According to r²SCAN+rVV10, a zero-bias MIM junction of FE Hf0.5Zr0.5O2(001) (Pca2_1) with W(110) on both sides (8 cation monolayers of ordered alloy, misfit taken up by straining the bcc W, abrupt interfaces, no domain walls, 1/2 ML of H added at the top interface (ML = one per outermost cation), upward polarization referred to cubic fluorite) (remark: not checked against measurements; includes any change in the interface's reconstruction) has an energy change from the stoichiometric interface (relative to H2 at 0 K, uncorrected) of -0.67 eV per H added.